Computed values

c-zirconium(IV) nitride (I-43d) | SCAN | E_form: -1.81 eV per atom
Sc3ZrRu4 (C2/m) | DFT (PBEsol) | E_form: -0.57 eV per atom
K2BaIrO5 (Immm) | DFT (PBEsol) | E_form: -1.59 eV per atom
Li2HgSiSSe3 (Cm) | r2SCAN-L (remark: doubtful: it includes the strain energy of another functional's geometry) | E_form: -0.82 eV per atom
GeBi2Sb2S7 (P3m1) | DFT-LDA | E_form: -0.38 eV per atom
Ta4Ni3 (P6/mmm) | BEEF-vdW | E_form: -0.19 eV per atom
Cd4Bi2O (I4/mmm) | mBEEF | E_form: -0.17 eV per atom
CuZnHgBS4 (I-4) | DFT (r2SCAN) | E_form: -0.51 eV per atom
Sc6GeTe4S (C2/m) | PET-MAD-S 1.6 (machine-learned potential) | E_form: -1.42 eV per atom
HfZr2NbTe8 (C2/m) | rev-vdW-DF2 | E_form: -0.74 eV per atom
GeSe2 (germanium diselenide) (P63/mmc) | vdW-DF3-opt1 | E_form: 0.03 eV per atom [expt.: GeSe2 (phase not stated): formation enthalpy = -90 kJ/mol (298 K)]
Ag2SnWO6 (R3) | hybrid DFT (HSE06) | E_form: -1.34 eV per atom
La4PtNi2Pd (Pmm2) | AM05 (remark: doubtful: it includes the strain energy of another functional's geometry) | E_form: -0.57 eV per atom
Ca2PbO3 (P-3m1) | DFT-LDA | E_form: -2.80 eV per atom
Ti3GeO (Pm-3m) | RPA@PBEsol (remark: doubtful: it includes the strain energy of another functional's geometry) | E_form: -1.24 eV per atom
BeZnSi2As4 (P1) | hybrid DFT (HSE06) | E_form: -0.29 eV per atom
K2InSbI6 (R3) | rSCAN (remark: doubtful: it includes the strain energy of another functional's geometry) | E_form: -1.05 eV per atom
Bi2TeSe2 (C2/m) | rev-vdW-DF2 | E_form: -0.34 eV per atom [expt.: Bi2TeSe2 (R-3m): formation enthalpy = -0.265 eV/atom]
AgCu8In3 (R3m) | DFT (r2SCAN) | E_form: -0.01 eV per atom
LaInSe2 (R3m) | RPA@r2SCAN | E_form: -1.44 eV per atom
Ca4SeTe3 (Cmmm) | DFT-LDA | E_form: -1.86 eV per atom
NbWAgCu (Pmm2) | WC (remark: doubtful: it includes the strain energy of another functional's geometry) | E_form: 0.38 eV per atom
SrSnSb2O8 (C2/m) | r2SCAN-L (remark: doubtful: it includes the strain energy of another functional's geometry) | E_form: -1.71 eV per atom
PtTl2F6 (P-3m1) | BEEF-vdW | E_form: -1.80 eV per atom